Simulation summary

| Formula | Space group | Case | Functional | Remark | Mean outward shift of the defect site's first shell of neighbours [Å] | Largest shift of a host atom [Å] |
|---|---|---|---|---|---|---|
| IrTe2 | Pa-3 | neutral Te-on-Ir antisite, 24-atom cell | PBE | - | 0.234 | 0.235 |
| lithium calcium silicate (Li$_2$CaSiO$_4$) | I$\bar{4}$2m | neutral V$_\text{Ca}$ defect, supercell of 32 atoms | r2SCAN | - | 0.122 | 0.142 |
| TiTaAl$_6$ | Cmmm | neutral V$_\text{Ta}$ defect, supercell of 32 atoms | r2SCAN | - | -0.014 | 0.124 |
| CaFe$_2$PAs | I4mm | neutral V$_\text{As}$ defect, supercell of 25 atoms | PBE | doubtful | -0.151 | 0.165 |
| CuBiS2 | Pnma | neutral Cu vacancy, 32-atom cell | PBEsol | - | -0.003 | 0.109 |
| BeCd$_3$S$_2$Se$_2$ | P3m1 | neutral V$_\text{Cd}$ defect (next to 4 Se), supercell of 32 atoms | r2SCAN | - | -0.192 | 0.285 |
| PbSnO$_2$ | P4/nmm | neutral Sn$_\text{Pb}$ defect, +1.6% biaxial strain in the (001) plane, 32-atom supercell | rev-vdW-DF2 | - | -0.081 | 0.083 |
| MgZnO$_2$ | R$\bar{3}$m | neutral V$_\text{O}$ defect (next to 6 Mg), supercell of 32 atoms | PBE | - | 0.021 | 0.021 |
| MgZn$_2$O$_3$ | P3m1 | neutral V$_\text{O}$ defect (next to 4 Zn), +0.75% biaxial strain in the (0001) plane (cubic {111}), 24-atom supercell | PBE | - | -0.157 | 0.250 |
| Mg$_4$SnSi$_3$N$_8$ | C2 | neutral Sn$_\text{Mg}$ defect (site 1 of 3), supercell of 32 atoms | PBE | - | 0.215 | 0.313 |
| BaCd2CSe | P3m1 | neutral Cd vacancy (3-fold site), under -1% of biaxial strain in the (0001) plane (on the ordered crystal's own axes), 30-atom cell | PBE | - | 0.257 | 0.259 |
| SrCd2PSb | P3m1 | neutral P vacancy, 30-atom cell | PBEsol | - | -0.159 | 0.911 |
| ZrSnSe$_4$ | P$\bar{3}$m1 | neutral V$_\text{Se}$ defect (site 1 of 4), supercell of 36 atoms | PBE+D3(BJ) | - | 0.058 | 0.567 |
| Ta2WMoS8 | Pmm2 | neutral Ta vacancy (site 2 of 2), 24-atom cell | r2SCAN+D3(BJ) | - | 0.051 | 0.087 |
| RuCo$_3$Si$_4$ | R3 | neutral V$_\text{Co}$ defect, supercell of 32 atoms | PBEsol | - | -0.032 | 0.115 |
| PbSn3O8 | Cmmm | neutral O vacancy (site 1 of 3), 24-atom cell | PBEsol | - | -0.036 | 0.600 |
| fcc elemental silver | - | neutral V$_\text{Ag}$ defect, supercell of 27 atoms | PBEsol | - | -0.030 | 0.030 |
| VGe$_3$ | Pm$\bar{3}$n | neutral v$_\text{Ge}$ defect, supercell of 32 atoms | PBEsol | - | -0.094 | 0.334 |
| Sc$_2$In$_3$AlN$_6$ | Pm | neutral V$_\text{N}$ defect (next to 2 Al, 3 In and 1 Sc), supercell of 24 atoms | r2SCAN | - | 0.027 | 0.195 |
| wurtzite mercuric telluride | P6$_3$mc | neutral V$_\text{Hg}$ defect, supercell of 36 atoms | r2SCAN | - | -0.256 | 0.265 |
| HZO (HfZrO$_4$) | P$\bar{4}$m2 | neutral V$_\text{Zr}$ defect, supercell of 24 atoms | PBEsol | - | 0.057 | 0.290 |
| TaAsO5 | Pnma | neutral As-on-Ta antisite, 28-atom cell | PBE | - | -0.092 | 0.354 |
| Ga$_2$TeSe | P$\bar{6}$m2 | neutral V$_\text{Te}$ defect, supercell of 32 atoms | PBE+D3(BJ) | - | -0.312 | 0.332 |
| Pb$_3$Cd$_2$S$_3$Te$_2$ | Cm | neutral Pb$_\text{Te}$ defect (site 1 of 2), supercell of 30 atoms | PBEsol | - | 0.000 | 0.310 |
| Sn$_3$Ge$_8$C | Pm | neutral V$_\text{Sn}$ defect (next to 2 Ge and 2 Sn), supercell of 24 atoms | LDA | - | -0.600 | 2.089 |
| AgAu7 | Fm-3m | neutral Ag vacancy, 32-atom cell | r2SCAN | - | -0.047 | 0.047 |
| nickel(II) orthosilicate (Ni$_2$SiO$_4$) | Fd$\bar{3}$m | neutral V$_\text{Si}$ defect, supercell of 28 atoms | PBE | - | 0.370 | 0.370 |
| W4S3Se5 | P3m1 | neutral W vacancy (site 2 of 4), 36-atom cell | PBE+D3(BJ) | - | -0.011 | 0.126 |
| GeSi$_2$ | C2/m | neutral V$_\text{Si}$ defect (next to 2 Ge and 2 Si), supercell of 36 atoms | PBE | - | -0.180 | 0.220 |
| ZnSb2O4 | P42/mbc | neutral O vacancy (next to 1 Sb and 2 Zn), 28-atom cell | r2SCAN | - | -0.100 | 0.299 |
| BaSnP$_2$O$_8$ | C2/m | neutral V$_\text{O}$ defect (site 2 of 3), supercell of 36 atoms | r2SCAN | - | -0.259 | 0.311 |
| Nb$_2$W$_2$SSe$_7$ | P3m1 | neutral V$_\text{Se}$ defect (site 4 of 7), supercell of 48 atoms | PBE+D3(BJ) | - | 0.149 | 0.269 |